With DFT (LDA), we obtain for CaO2 (calcium peroxide) [C2/c] (+2% uniaxial strain along [010]) an average volume per atom of 12 Å3/atom. With GW (G0W0 from r2SCAN), we obtain for 1T-hafnium disulfide [P-3m1] (at 1 GPa) a calculated band gap Eg of 2.0 eV. Experimentally, HfS2 (P-3m1) at ambient pressure has a band gap of 1.96 eV (indirect). Calculations on Zr5HfMg3 [Cm] with DFT-r2SCAN yield a bulk modulus B0 of 73 GPa. With DFT-PBEsol, we obtain for La2NiZn [Fm-3m] (on the lattice of Y2NiZn) a net magnetization of 0.0 μ_B/atom.